According to harmonic transition-state theory on RPBE//rev-vdW-DF2, on Ru(0001), the step Ru(cyclo-CH₂CHCHCHCHCH)(CO)₃(a) → Ru(CO)₃(a) + cyclo-CH₂CHCHCHCHCH(a) (remark: the saddle is mainly another motion than the bond's breaking) has a log10 k_fwd (s⁻¹) at 200 °C of 13.0, a log10 k_fwd (s⁻¹) at 300 °C of 13.1, a log10 k_fwd (s⁻¹) at 400 °C of 13.1 and a 300 °C reverse rate constant per site at unit coverages, log10(k/s⁻¹) of 4.1.
According to harmonic transition-state theory on optB88-vdW//rev-vdW-DF2, Mo(CH₂CHCH₂)₂* dissociation to Mo(CH₂CHCH₂)(CH₂CHCH)* + H* at the (110) surface of molybdenum (remark: the same calculation in rev-vdW-DF2 missed its lab check on barriers) has a log10 k_fwd (s⁻¹) at 200 °C of 7.6, a log10 k_fwd (s⁻¹) at 300 °C of 8.7, a log10 k_fwd (s⁻¹) at 400 °C of 9.4 and a 300 °C reverse rate constant per site at unit coverages, log10(k/s⁻¹) of 7.0.
According to harmonic transition-state theory on optB88-vdW//rev-vdW-DF2, the reaction CH3C(O)CHC(CH2)O* → CH3C(CH)O* + CH2CO* on Cu(111) (remark: the same calculation in rev-vdW-DF2 missed its lab check on barriers) has a log10 k_fwd (s⁻¹) at 200 °C of 1.2, a log10 k_fwd (s⁻¹) at 300 °C of 3.5, a log10 k_fwd (s⁻¹) at 400 °C of 5.2 and a 300 °C reverse rate constant per site at unit coverages, log10(k/s⁻¹) of 11.3.
At the harmonic transition-state theory on r2SCAN+rVV10//rev-vdW-DF2 level, the surface reaction cyclo[C(CH₂CH₃)CH₂CH₂CH₂CH₂](ads) → cyclo[C(CH₂CH₃)CH₂CH₂CH₂CH](ads) + H(ads) on Ir(111) (remark: the same calculation in rev-vdW-DF2 missed its lab check on barriers) shows a log10 k_fwd (s⁻¹) at 200 °C of 10.9, a log10 k_fwd (s⁻¹) at 300 °C of 11.2, a log10 k_fwd (s⁻¹) at 400 °C of 11.5 and a 300 °C reverse rate constant per site at unit coverages, log10(k/s⁻¹) of 5.4.
At the harmonic transition-state theory on RPBE//rev-vdW-DF2 level, *Al(CH₃CH(CH₂)CH₃)3Br → *Al(CH₃CH(CH₂)CH₃)3 + *Br on Al₃Sc(111) (Al/Sc termination) (remark: only an estimate, as no saddle converged) shows a log10 k_fwd (s⁻¹) at 200 °C of 12.3, a log10 k_fwd (s⁻¹) at 300 °C of 12.4, a log10 k_fwd (s⁻¹) at 400 °C of 12.5 and a 300 °C reverse rate constant per site at unit coverages, log10(k/s⁻¹) of 9.0.
At the harmonic transition-state theory on r2SCAN+rVV10//rev-vdW-DF2 level, chlorine transfer to the surface (MoO₂Cl₂* → MoO₂Cl* + Cl*) on tetragonal MoSi₂(112) with Si termination and an initial Cl adatom density of 8.1 nm⁻² (1.24 nm² surface supercell) (remark: the same calculation in rev-vdW-DF2 missed its lab check on clean surfaces' barriers; the surface itself rearranges; the layer rearranges into a higher form than its reference, and a lower one may exist; it may split as it lands; the layer has a lower arrangement that the search missed; may include a further rebuilding of the surface; no saddle was found on the path; may be too fast, as any rise to the separated fragments isn't counted) shows a log10 k_fwd (s⁻¹) at 200 °C of 7.2, a log10 k_fwd (s⁻¹) at 300 °C of 8.4 and a log10 k_fwd (s⁻¹) at 400 °C of 9.3.
At the harmonic transition-state theory on optB88-vdW//rev-vdW-DF2 level, CH₃CH₂CH₂CH₂(ads) → CH₃CH₂CH₂CH(ads) + H(ads) on Si-terminated Mo₃Si(110) (remark: the same calculation in rev-vdW-DF2 missed its lab check on barriers) shows a log10 k_fwd (s⁻¹) at 200 °C of 3.2, a log10 k_fwd (s⁻¹) at 300 °C of 5.0, a log10 k_fwd (s⁻¹) at 400 °C of 6.3 and a 300 °C reverse rate constant per site at unit coverages, log10(k/s⁻¹) of 11.7.
At the harmonic transition-state theory on optB88-vdW//rev-vdW-DF2 level, CH₃NCCH₂(ads) → CH₂CNCH₂(ads) + H(ads) on Si-terminated CoSi₂(111) (remark: the same calculation in rev-vdW-DF2 missed its lab check on barriers) shows a log10 k_fwd (s⁻¹) at 200 °C of -2.1, a log10 k_fwd (s⁻¹) at 300 °C of 0.4, a log10 k_fwd (s⁻¹) at 400 °C of 2.2, a 300 °C reverse rate constant per site at unit coverages, log10(k/s⁻¹) of 9.5 and a log₁₀ of the surface reaction probability per collision from the gas phase at 300 °C of 0.0.
According to harmonic transition-state theory on r2SCAN+rVV10//rev-vdW-DF2, the surface dissociation step CH₃CHNCH₃* + * → CH₃CNCH₃* + H* on Ni/Si-terminated NiSi(111) (remark: the same calculation in rev-vdW-DF2 missed its lab check on barriers) has a log10 k_fwd (s⁻¹) at 200 °C of 7.8, a log10 k_fwd (s⁻¹) at 300 °C of 8.8, a log10 k_fwd (s⁻¹) at 400 °C of 9.5, a 300 °C reverse rate constant per site at unit coverages, log10(k/s⁻¹) of 6.3 and a log₁₀ of the surface reaction probability per collision from the gas phase at 300 °C of 0.0.
According to harmonic transition-state theory on RPBE//rev-vdW-DF2, the reaction CH3N(C)CH2* → CH3N(C)CH* + H* on Co(0001) has a log10 k_fwd (s⁻¹) at 200 °C of 8.0, a log10 k_fwd (s⁻¹) at 300 °C of 9.0, a log10 k_fwd (s⁻¹) at 400 °C of 9.7 and a 300 °C reverse rate constant per site at unit coverages, log10(k/s⁻¹) of 8.7.
At the harmonic transition-state theory on optB88-vdW//rev-vdW-DF2 level, the reaction Co(tmeda)Cl* + Al(CH3)3Cl* → Co(tmeda)(CH3)Cl* + Al(CH3)2Cl* on Al/Co-terminated CoAl(110) (tmeda: tetramethylethylenediamine) (remark: the same calculation in rev-vdW-DF2 missed its lab check on barriers; a lower minimum lies just before the saddle; only an estimate, as no saddle converged) shows a common logarithm of the rate constant of the forward reaction in s⁻¹ per site, at 200 °C and unit coverages of 4.5, a common logarithm of the rate constant of the forward reaction in s⁻¹ per site, at 300 °C and unit coverages of 5.5 and a common logarithm of the rate constant of the forward reaction in s⁻¹ per site, at 400 °C and unit coverages of 6.3.
At the harmonic transition-state theory on r2SCAN+rVV10//rev-vdW-DF2 level, the reaction Al(CH3)2ClF* + TiF3* → Ti(CH3)F3* + Al(CH3)ClF* on Al-terminated γ-TiAl(110) (remark: the same calculation in rev-vdW-DF2 missed its lab check on barriers; the energy of spin polarization is rev-vdW-DF2's; the saddle is only one stage's, and another may be higher; the barrier may be too low, as DFT didn't follow the whole path; DFT didn't follow the whole path; the slab's lower magnetic state isn't used) shows a common logarithm of the rate constant of the forward reaction in s⁻¹ per site, at 200 °C and unit coverages of 6.4, a common logarithm of the rate constant of the forward reaction in s⁻¹ per site, at 300 °C and unit coverages of 7.4 and a common logarithm of the rate constant of the forward reaction in s⁻¹ per site, at 400 °C and unit coverages of 8.0.